Simulation summary

WC gives ZrC (zirconium carbide) (space group Fm-3m) (in the NbC lattice) a density of states N(E) averaged over approximately EF ± 0.2 eV of 0.134 states/eV per atom.

DFT-PBEsol predicts that IrMoO5 (space group Amm2) has a density of states N(E) averaged over approximately EF ± 0.2 eV of 0.266 states/eV per atom.

DFT-r2SCAN predicts that NbZrTaS6 (space group P3m1) has a density of states N(E) averaged over approximately EF ± 0.2 eV of 0.265 states/eV per atom.

MS2 predicts that SrPt2As2 (space group P4/nmm) (remark: doubtful) has a density of states N(E) averaged over approximately EF ± 0.2 eV of 0.608 states/eV per atom.

DFT-PBEsol gives WMoC (space group P3m1) (-1.5% uniaxial deformation along [1-100]) a density of states N(E) averaged over approximately EF ± 0.2 eV of 0.467 states/eV per atom, an average band velocity magnitude at EF of 6.596 10⁵ m/s, an energy difference ΔE with respect to the unstrained lattice of 4.103 meV atom⁻¹ and an axial stress under uniaxial loading (tensile positive) of -6.607 GPa.

AM05 predicts that stumpflite (PtSb) has a density of states N(E) averaged over approximately EF ± 0.2 eV of 0.478 states/eV per atom and an average band velocity magnitude at EF of 7.453 10⁵ m/s.

DFT (LDA) gives MnFe7 (space group P2/m) (+2% equibiaxial strain in (001)) a density of states N(E) averaged over approximately EF ± 0.2 eV of 1.099 states/eV per atom, a spin polarisation near the Fermi level of 42.74 % and a largest local spin magnetic moment μ_spin of 2.245 Bohr magnetons.

rev-vdW-DF2 predicts that 1T-NbSe2 (space group P-3m1) has a density of states N(E) averaged over approximately EF ± 0.2 eV of 0.596 states/eV per atom and an average band velocity magnitude at EF of 4.685 10⁵ m/s.

PBE+U predicts that CaPdOS (space group Pmmm) has a density of states N(E) averaged over approximately EF ± 0.2 eV of 0.615 states/eV per atom and an average band velocity magnitude at EF of 2.932 10⁵ m/s.

DFT (LDA) predicts that Pt2Pd2GeNi (space group Pmmm) (in the Pt2Pd2GeSi lattice) has a density of states N(E) averaged over approximately EF ± 0.2 eV of 0.982 states/eV per atom, a spin polarisation near the Fermi level of -53.45 % and a largest local spin magnetic moment μ_spin of 0.794 Bohr magnetons.

DFT-r2SCAN gives AlAgCu2 (space group P2/m) a density of states N(E) averaged over approximately EF ± 0.2 eV of 0.279 states/eV per atom and an average band velocity magnitude at EF of 9.464 10⁵ m/s.

rSCAN gives ordered W0.75Mo0.25 (space group R-3m) a density of states N(E) averaged over approximately EF ± 0.2 eV of 0.442 states/eV per atom and an average band velocity magnitude at EF of 8.266 10⁵ m/s.

DFT-PBEsol gives CoV2Se4 (space group C2/m) a density of states N(E) averaged over approximately EF ± 0.2 eV of 0.732 states/eV per atom.

PW91 predicts that BiRuFe2O6 (space group R3) has a density of states N(E) averaged over approximately EF ± 0.2 eV of 0.536 states/eV per atom, a spin polarisation near the Fermi level of -89.34 % and a largest local spin magnetic moment μ_spin of 3.576 Bohr magnetons.

r²SCAN+D3(BJ) predicts that Pt3TeSe5 (space group P3m1) (+2.4% biaxial strain in the (0001) plane, other dimensions held) has a density of states N(E) averaged over approximately EF ± 0.2 eV of 0.299 states/eV per atom, an energy difference ΔE with respect to the unstrained lattice of 17.35 meV atom⁻¹ and an average in-plane stress (σxx + σyy)/2 (tensile > 0) of 5.142 GPa.

DFT-PBE predicts that AgCu2Sn (space group F-43m) (pressure: 16 GPa) has a density of states N(E) averaged over approximately EF ± 0.2 eV of 0.196 states/eV per atom and an average band velocity magnitude at EF of 13.28 10⁵ m/s.